Within DFT (PBEsol), CuFrO (space group Cmcm) is found to have a formation energy of -0.92 eV/atom. Within r2SCAN meta-GGA, a Cs2I6Th(10-10) slab (space group P-3m1) (21.7 Å slab) is found to have a surface energy of 0.07 J/m2. AgAl4Co4Cu5 (space group P-1) was studied in r2SCAN meta-GGA, where its density equals 7.559 g/cm³, its mean distance to the nearest neighbour equals 2.436 Å, its lattice constant a equals 4.603 Å, its lattice constant b equals 5.597 Å, its lattice constant c equals 7.434 Å and its mean distance from Ag to its 12 nearest neighbours equals 2.674 Å. Within MACE-MPA-0 (machine-learned potential), a Fe2MnNi2(1 1 0) slab (space group P4/mmm) (3.5 Å slab) is found to have a surface energy of 2.06 J/m2. Within r2SCAN meta-GGA, Cu4PbPt3 (space group P-1) is found to have a volume of 14.6 Å³/atom. Within DFT-LDA, the point defect Zr_Zn (q = 0) in Cu9Zn2Zr (space group C2/m) (periodic cell with 36 atoms) is found to have a density of states within about 0.4 eV of the Fermi level of 0.468 states/eV per atom. ZnSO4 (space group Pnma) was studied in HSE06 hybrid DFT, where its calculated widest gap near the Fermi level equals 6.250 eV and its calculated gap between filled and empty levels equals 6.250 eV. Within r2SCAN+SOC, a GeHfRu2(1 1 0) slab (space group Fm-3m) (4.4 Å slab) is found to have a calculated band gap of 0.00 eV. Within DFT (PBEsol), Ba2CdO2S2Zn (space group Cm) is found to have a mean distance from Cd to its nearest neighbour of 2.125 Å and a mean distance from Zn to its nearest neighbour of 1.888 Å. Within DFT (PBEsol), a MnNi2Sc3(1 1 0) slab (space group P4/mmm) (4.4 Å slab) is found to have a density of states within about 0.2 eV of the Fermi level of 0.966 states/eV per atom, a spin polarisation near the Fermi level of -19.98 % and a largest spin moment on one atom of 2.501 μB. Pb2SSe4Sn4Te (space group Cmmm) was studied in r2SCAN-L (remark: doubtful: it includes the strain energy of another functional's geometry), where its formation energy equals -0.44 eV/atom. Within v2-sregTM, a free-standing 2D crystal of Pt2S2Se4Ta (space group Cm) (1-layer-thick film) (remark: doubtful: the k-mesh, or the interpolation on it, may be too coarse) is found to have a density of states within about 0.2 eV of the Fermi level of 0.495 states/eV per atom. an AgMg6Rh(1 0 0) slab (space group I4/mmm) (11.4 Å slab) was studied in HSE06 hybrid DFT (remark: doubtful: it includes the strain energy of another functional's geometry), where its surface energy equals 0.94 J/m2. an As2Ga4NP(1 0 0) slab (space group I-42m) (5.3 Å slab) was studied in HSE06 hybrid DFT, where its calculated band gap equals 0.90 eV. Within PET-MAD-S 1.6 (machine-learned potential), LiCuGa2Se4 (space group I-42m) is found to have an elastic constant C44 of 30.81 GPa, a highest zone-centre vibration of the computed cell of 374.4 cm⁻¹, a Poisson's ratio (Hill average) of 0.296, a longitudinal speed of sound in a polycrystal of 4.158 km/s, a transverse speed of sound in a polycrystal of 2.237 km/s and an elastic Debye temperature of 263.8 K. A film with its surfaces parallel to the (100) planes of AlPt2 (≈11 Å thick, Pt → Au substitution at the outermost Pt sites) was studied in HSE06 hybrid DFT, where its calculated band gap equals 0.00 eV.